DFT results

r²SCAN on HSE06 geometries run on ferroelectric orthorhombic hafnium oxide, Ta incorporated on the Hf sublattice, charge -1, spin 1, about C1 symmetry, nucleus: O with 2 Hf at 2.01 to 2.07 Å and 1 Ta at 2.18 Å, 2.18 Å from the atom with the most spin (remark: the electron may be partly the host's own) finished: ¹⁷O quadrupolar coupling constant C_Q = 1.80 MHz, spin density integrated over the atom's Voronoi cell = 0.068 electrons
r²SCAN on HSE06 geometries run on theta-alumina, N incorporated on the O sublattice paired with F incorporated on the O sublattice, charge -1, spin 1/2, on the O site with 3 Al at a mean 1.83 Å and the O site with 4 Al at a mean 1.93 Å, about C1 symmetry, nucleus: O with 3 Al at 1.78 to 1.88 Å, 3.4 Å from the atom with the most spin (remark: this charge is never the stable one) finished: ¹⁷O quadrupolar coupling constant C_Q = 3.02 MHz, spin density integrated over the atom's Voronoi cell = 0.061 electrons